First-principles data

[DFT-r2SCAN] NiBiTe (Pmn2_1), nickel-site aluminum, 1 out of 8: D(E) averaged from about 0.4 eV below to about 0.4 eV above E_F = 0.463 states/eV per atom
[DFT-PBEsol] Sc3S4 (I4/mmm): D(E) averaged from about 0.4 eV below to about 0.4 eV above E_F = 0.291 states/eV per atom
[DFT-PBEsol] Sc4AsBi3 (Cmmm), neutral Bi vacancy (site 2 of 2), 32-atom cell: D(E) averaged from about 0.4 eV below to about 0.4 eV above E_F = 0.362 states/eV per atom
[OFR2] HfTiSi4 (Pmma), neutral H interstitial, 48-atom cell: D(E) averaged from about 0.4 eV below to about 0.4 eV above E_F = 0.302 states/eV per atom
[DFT-r2SCAN] Zr3CoNiSi3 (Amm2): D(E) averaged from about 0.4 eV below to about 0.4 eV above E_F = 0.656 states/eV per atom
[DFT-HSE06] Ba4Se2IBr (P2/m), selenium-site tellurium (site 2 of 2), 1 out of 8: D(E) averaged from about 0.4 eV below to about 0.4 eV above E_F = 0.421 states/eV per atom
[r²SCAN-L] 1T-ZrTe2 (P-3m1), Ti substituting for Zr, 25% Ti: D(E) averaged from about 0.4 eV below to about 0.4 eV above E_F = 0.349 states/eV per atom
[optB88-vdW] Ti3NbGe5Si3 (P2): D(E) averaged from about 0.4 eV below to about 0.4 eV above E_F = 0.325 states/eV per atom
[BEEF-vdW] TaPt2Ni (Pmmn), tantalum-site niobium, 1 out of 8: D(E) averaged from about 0.4 eV below to about 0.4 eV above E_F = 0.551 states/eV per atom
[N12] La5Ir2Sn (Fmmm), neutral lanthanum vacancy defect (3-fold site), simulation box of 32 atoms: D(E) averaged from about 0.4 eV below to about 0.4 eV above E_F = 1.058 states/eV per atom
[DFT-PBEsol] Pt2Co3NiCu6 (Cm): D(E) averaged from about 0.4 eV below to about 0.4 eV above E_F = 0.957 states/eV per atom, spin polarization near the Fermi level = -53.23 %, largest local spin magnetic moment μ_spin = 1.569 μ_B, mixing enthalpy with respect to Amm2 PtNi2Cu3 and Amm2 PtCo2Cu3 = 2.748 meV/atom
[DFT (LDA)] Y6In2NO (Fm-3m), neutral oxygen vacancy defect, simulation box of 40 atoms: D(E) averaged from about 0.4 eV below to about 0.4 eV above E_F = 0.544 states/eV per atom
[DFT-PBEsol] Sc19SbGe12 (P312): D(E) averaged from about 0.4 eV below to about 0.4 eV above E_F = 0.680 states/eV per atom
[DFT-r2SCAN] TiCu4 (I4/m): D(E) averaged from about 0.4 eV below to about 0.4 eV above E_F = 0.517 states/eV per atom
[DFT (LDA)] Ba2NiSbO6 (Fm-3m), antimony-site tin, 1 out of 4: D(E) averaged from about 0.4 eV below to about 0.4 eV above E_F = 0.585 states/eV per atom
[OFR2] Au4In3Sb3 (P3m1): D(E) averaged from about 0.4 eV below to about 0.4 eV above E_F = 0.402 states/eV per atom
[DFT-HSE06] RuPtNi2 (P4/mmm): D(E) averaged from about 0.4 eV below to about 0.4 eV above E_F = 0.637 states/eV per atom
[DFT-PBEsol] Pd6AuIn5 (Immm): D(E) averaged from about 0.4 eV below to about 0.4 eV above E_F = 0.365 states/eV per atom
[optB88-vdW] Pd3Se4 (R-3m), neutral selenium-on-palladium antisite defect (next to 6 Se), simulation box of 28 atoms: D(E) averaged from about 0.4 eV below to about 0.4 eV above E_F = 0.439 states/eV per atom
[DFT-PBEsol] BaPbTa2O6 (Cmmm), N substituting for O (6-fold site), 1 in 18: D(E) averaged from about 0.4 eV below to about 0.4 eV above E_F = 0.292 states/eV per atom
[optB86b-vdW] boron carbide (B13C2): D(E) averaged from about 0.4 eV below to about 0.4 eV above E_F = 0.225 states/eV per atom
[DFT-r2SCAN] Fe6Co3Pt2Ni (P4mm), cobalt-site copper (14-fold site), 16.7% Cu doping: D(E) averaged from about 0.4 eV below to about 0.4 eV above E_F = 0.645 states/eV per atom, spin polarization near the Fermi level = -60.42 %, cell spin magnetic moment = 49.02 μ_B, largest local spin magnetic moment μ_spin = 3.335 μ_B
[vdW-DF2] CrRu2 (Pnma): D(E) averaged from about 0.4 eV below to about 0.4 eV above E_F = 0.891 states/eV per atom
[N12] ZrTiPd2Cu2In2 (P-4m2), zirconium-site niobium, 1 out of 4: D(E) averaged from about 0.4 eV below to about 0.4 eV above E_F = 0.434 states/eV per atom
[OFR2] Y3Au2Al3 (P31m), gold-site palladium, 1 out of 6: D(E) averaged from about 0.4 eV below to about 0.4 eV above E_F = 0.625 states/eV per atom
[DFT-r2SCAN] NbW2MoB4 (Amm2), neutral tungsten vacancy defect, simulation box of 24 atoms (remark: doubtful: the average over energy may be far from the value at the Fermi level itself, and can even change the other way): D(E) averaged from about 0.4 eV below to about 0.4 eV above E_F = 0.332 states/eV per atom
[HISS] YNb2Al4 (I4/mmm) (remark: doubtful: the average over energy may be far from the value at the Fermi level itself, and can even change the other way): D(E) averaged from about 0.4 eV below to about 0.4 eV above E_F = 0.367 states/eV per atom
[DFT-r2SCAN] ScPdCu (Cmcm), neutral palladium-on-copper antisite defect, simulation box of 36 atoms: D(E) averaged from about 0.4 eV below to about 0.4 eV above E_F = 0.597 states/eV per atom
[DFT-r2SCAN] V6Al2C (Immm), neutral aluminum vacancy defect, simulation box of 36 atoms: D(E) averaged from about 0.4 eV below to about 0.4 eV above E_F = 0.719 states/eV per atom
[r²SCAN-L] hexagonal close-packed Al, substitutional zinc, 1 out of 48: D(E) averaged from about 0.4 eV below to about 0.4 eV above E_F = 0.422 states/eV per atom
[DFT (LDA)] AgZn5 (P-62m), neutral boron in an interstitial position, simulation box of 36 atoms: D(E) averaged from about 0.4 eV below to about 0.4 eV above E_F = 0.225 states/eV per atom
[TM] Hf4Ti4C5 (R3m), Si substituting for C (site 3 of 3), 1 in 10: D(E) averaged from about 0.4 eV below to about 0.4 eV above E_F = 0.485 states/eV per atom